Q: What does r2SCAN+rVV10 give for C34H28Cl4Cu2N2O8 (P-1, triclinic)?
A: The elastic stiffness constant C11 is 44.4 GPa, the elastic stiffness constant C12 is 7.3 GPa, the elastic stiffness constant C13 is 3.7 GPa, the elastic stiffness constant C22 is 18.7 GPa, the elastic stiffness constant C23 is 3.3 GPa and the elastic stiffness constant C33 is 27.2 GPa.

Task: estimate the r2SCAN result for Ti6RhSb2 (P-62m).
Answer: elastic stiffness constant C11 225 GPa, elastic stiffness constant C12 109 GPa, elastic stiffness constant C13 87.9 GPa, elastic stiffness constant C33 186 GPa and elastic stiffness constant C44 81.0 GPa

Q: What does r2SCAN give for Sc6SbAs3P2 (C2/m, monoclinic)?
A: The elastic stiffness constant C46 is -7.6 GPa.

Task: estimate the r2SCAN result for Cu2InAlSe3S (P1, triclinic).
Answer: elastic stiffness constant C44 38.6 GPa, elastic stiffness constant C55 39.3 GPa, elastic stiffness constant C66 37.9 GPa, elastic stiffness constant C14 0.2 GPa, elastic stiffness constant C15 -0.5 GPa and elastic stiffness constant C16 -0.3 GPa